Calculated properties

r²SCAN run on Sr2Ni3ZnAs4 [P-4m2, No. 115] finished: lightness (L*) = 61, CIELAB a* = 6, b* = -6, colour coordinate C* (CIELAB) = 9
r²SCAN run on Y2MgZn2 [Cmmm, No. 65] finished: lightness (L*) = 79, CIELAB a* = 3, b* = 3, colour coordinate C* (CIELAB) = 4
r²SCAN run on ZrAsSe [P4/nmm, No. 129] finished: lightness (L*) = 70, CIELAB a* = 1, b* = -3, colour coordinate C* (CIELAB) = 4
r²SCAN run on Ti4CuAu [P4/mmm, No. 123] finished: lightness (L*) = 82, CIELAB a* = -4, b* = 3, colour coordinate C* (CIELAB) = 5
r²SCAN run on TaNb5Ru2 [I4/mmm, No. 139] finished: lightness (L*) = 87, CIELAB a* = -2, b* = 6, colour coordinate C* (CIELAB) = 6
r²SCAN run on Ag2Zn3Al [C2/c, No. 15] finished: lightness (L*) = 92, CIELAB a* = 0.00, b* = 2, colour coordinate C* (CIELAB) = 2
r²SCAN run on YZn2In [Pmma] finished: lightness (L*) = 82, CIELAB a* = -1, b* = 1, colour coordinate C* (CIELAB) = 1
r²SCAN run on YTiCo2 [P4/mmm, No. 123] finished: lightness (L*) = 78, CIELAB a* = 0.00, b* = 0.00, colour coordinate C* (CIELAB) = 0.00
r²SCAN run on Au2Sb [Cmcm, No. 63] finished: lightness (L*) = 88, CIELAB a* = 1, b* = 7, colour coordinate C* (CIELAB) = 7
r²SCAN run on LiY4S5 [I4/m, No. 87] finished: lightness (L*) = 73, CIELAB a* = 13, b* = 77, colour coordinate C* (CIELAB) = 78
r²SCAN run on TiNiPd [C2/m, No. 12] finished: lightness (L*) = 77, CIELAB a* = 1, b* = -5, colour coordinate C* (CIELAB) = 5
r²SCAN run on Pd2PtSb4 [C2/m, No. 12] finished: lightness (L*) = 83, CIELAB a* = 0.00, b* = 0.00, colour coordinate C* (CIELAB) = 0.00
r²SCAN run on MoMnCo4 [F-43m, No. 216] finished: lightness (L*) = 81, CIELAB a* = 1, b* = 0.00, colour coordinate C* (CIELAB) = 1
r²SCAN run on Ti5Fe4Ir [P4/mmm, No. 123] finished: lightness (L*) = 76, CIELAB a* = 2, b* = 2, colour coordinate C* (CIELAB) = 3
r²SCAN run on VGaAl2 [I4/mmm, No. 139] finished: lightness (L*) = 80, CIELAB a* = -2, b* = 1, colour coordinate C* (CIELAB) = 2
r²SCAN run on Y3Co2Si7 [Amm2, No. 38] finished: lightness (L*) = 79, CIELAB a* = -4, b* = 2, colour coordinate C* (CIELAB) = 4
r²SCAN run on Ba2AgAu3Al4 [P-4m2, No. 115] finished: lightness (L*) = 84, CIELAB a* = -2, b* = 4, colour coordinate C* (CIELAB) = 5
r²SCAN run on YScCu2 [Amm2] finished: lightness (L*) = 79, CIELAB a* = 3, b* = 13, colour coordinate C* (CIELAB) = 13
r²SCAN run on RhGaSn [F-43m] finished: lightness (L*) = 71, CIELAB a* = 3, b* = -5, colour coordinate C* (CIELAB) = 6
r²SCAN run on Ti4Mo3Pt [Pmmm, No. 47] finished: lightness (L*) = 80, CIELAB a* = 1, b* = 4, colour coordinate C* (CIELAB) = 4
r²SCAN run on Zr4SnSi [P4/mcc] finished: lightness (L*) = 75, CIELAB a* = 2, b* = 2, colour coordinate C* (CIELAB) = 3
r²SCAN run on InGa4Al [C2/m, No. 12] finished: lightness (L*) = 94, CIELAB a* = 0.00, b* = -1, colour coordinate C* (CIELAB) = 1
r²SCAN run on La2RhZn2 [C2/m, No. 12] finished: lightness (L*) = 77, CIELAB a* = 6, b* = 1, colour coordinate C* (CIELAB) = 6
r2SCAN+rVV10 run on Sr4AuN2 [Cmcm] finished: lightness (L*) = 65, CIELAB a* = 3, b* = 2, colour coordinate C* (CIELAB) = 4
r²SCAN run on Pt2ZrGa [Fm-3m, No. 225] finished: lightness (L*) = 69, CIELAB a* = 1, b* = 5, colour coordinate C* (CIELAB) = 6
r2SCAN+rVV10 run on TaSeS [P-3m1, No. 164] finished: lightness (L*) = 61, CIELAB a* = 2, b* = -3, colour coordinate C* (CIELAB) = 4
r²SCAN run on LaPtAg [Pnma, No. 62] finished: lightness (L*) = 70, CIELAB a* = 6, b* = -1, colour coordinate C* (CIELAB) = 6
r²SCAN run on BaInGe [P63/mmc] finished: lightness (L*) = 71, CIELAB a* = -2, b* = -1, colour coordinate C* (CIELAB) = 2
r²SCAN run on Sc2RhAg [P4/mmm] finished: lightness (L*) = 68, CIELAB a* = 10, b* = 9, colour coordinate C* (CIELAB) = 13
r²SCAN run on Hf4GaGe [I422, No. 97] finished: lightness (L*) = 71, CIELAB a* = 1, b* = -1, colour coordinate C* (CIELAB) = 1
r²SCAN run on Mg15Bi [P-6m2] finished: lightness (L*) = 95, CIELAB a* = 0.00, b* = 0.00, colour coordinate C* (CIELAB) = 0.00
r²SCAN run on MgZr2Ni [P4mm, No. 99] finished: lightness (L*) = 81, CIELAB a* = 2, b* = 2, colour coordinate C* (CIELAB) = 3